Simulation summary

TASK on r²SCAN geometries run on cubic SrTiO3 (Pm-3m) with Cl on 1.23% of the O sites (6.2×10²⁰ cm⁻³), periodic array of neutral dopants, at the undoped r2SCAN lattice, no spin-orbit coupling (remark: not checked against measurements; forms that distort the whole host were lower) finished: impurity potential seen by electrons 0.04 eV from EC at a crystal momentum transfer of 0.54 Å⁻¹ (rms matrix element × V_cell) = 15 eV Å³
HSE06 on r²SCAN geometries run on BP (F-43m) with C on 1.56% of the B sites (6.7×10²⁰ cm⁻³), periodic array of neutral dopants, at the undoped r2SCAN lattice, no spin-orbit coupling (remark: not checked against measurements) finished: impurity potential seen by electrons 0.04 eV from EC at a crystal momentum transfer of 0.69 Å⁻¹ (rms matrix element × V_cell) = 79 eV Å³
DFT-r2SCAN run on As-doped diamond (Fd-3m) with [As] = 1.4×10²¹ cm⁻³ (0.781 at.% on C sites), periodic neutral impurities, r2SCAN lattice of the undoped host, spin-orbit coupling neglected (remark: not checked against measurements) finished: impurity potential seen by electrons 0.00 eV from EC at a crystal momentum transfer of 0.88 Å⁻¹ (rms matrix element × V_cell) = 52 eV Å³
HSE06 on r²SCAN geometries run on Zr-doped Zn2SnO4 (P4122), 12.5% Zr_Sn, 1.5×10²¹ cm⁻³, periodic neutral impurities, r2SCAN lattice of the undoped host, spin-orbit coupling neglected (remark: not checked against measurements) finished: impurity potential seen by electrons 1.69 eV from EC at a crystal momentum transfer of 0.81 Å⁻¹ (rms matrix element × V_cell) = 48 eV Å³